With PBEsol on HSE06 geometries, we obtain for an Y atom occupying a Hf lattice site adjacent to an interstitial H atom (Y_Hf–H_i) in polar orthorhombic HfO2 (space group Pca2_1, No. 29) (charge +1, spin 1/2, about C1 symmetry, nucleus: H with 1 O at 0.97 Å, 2 Hf at 2.42 Å and 1 Y at 2.75 Å, part of the defect, 2.98 Å from the atom with the most spin) (remark: the electron may be partly the host's own) an isotropic ¹H HFCC a_iso of -0.15 MHz, a ¹H anisotropic hyperfine constant b (A∥ = a + 2b) of 1.86 MHz and a Voronoi atomic spin population ρ of -0.001 electrons. With DFT-HSE06, we obtain for a Fe atom occupying a Ga lattice site adjacent to an interstitial H atom (Fe_Ga–H_i) in monoclinic Ga2O3 (charge 0, spin 2, on the Ga site with 6 O at a mean 2.00 Å, about C1 symmetry, nucleus: H with 1 O at 0.99 Å, part of the defect, 3.01 Å from the atom with the most spin) an isotropic ¹H HFCC a_iso of 1.35 MHz, a ¹H anisotropic hyperfine constant b (A∥ = a + 2b) of 2.87 MHz, a Voronoi atomic spin population ρ of 0.004 electrons and a l = 0 projected spin population in the atom's PAW sphere of 0.001 electrons.